DFT results

DFT-r2SCAN run on Si₂CGe (space group P4̄m2), 2.5 GPa finished: relative change in volume ΔV/V0 = -1.925 %
DFT-HSE06 run on Cu₂Ga₂Se₃S (space group C2), 4 GPa finished: relative change in volume ΔV/V0 = -5.037 %
DFT-PBEsol run on Al3BP3Sb (space group P3m1), at 4 GPa finished: relative change in volume ΔV/V0 = -4.459 %
DFT-r2SCAN run on Sn3Ge2Si3 (space group P3m1), at 0.5 GPa finished: relative change in volume ΔV/V0 = -0.810 %
DFT-r2SCAN run on NbRuNiAl (space group I4̄m2), 4 GPa finished: relative change in volume ΔV/V0 = -1.782 %
r2SCAN+D3(BJ) run on ZrS₂ (space group R3̄m), 2 GPa finished: relative change in volume ΔV/V0 = -5.101 %
DFT-r2SCAN run on In₂AsN (space group P4/mmm), 8 GPa finished: relative change in volume ΔV/V0 = -6.689 %
DFT-r2SCAN run on GeSiCSn (space group P3m1), 15 GPa finished: relative change in volume ΔV/V0 = -10.88 %